Formula; Method; Work of separation [J/m²]; Shortest distance across [Å]; Interface dipole [eV]
mullite-type Bi2Al4O9(010) grown on c-BN(110); r2SCAN+rVV10; 0.32; 1.56; -1.97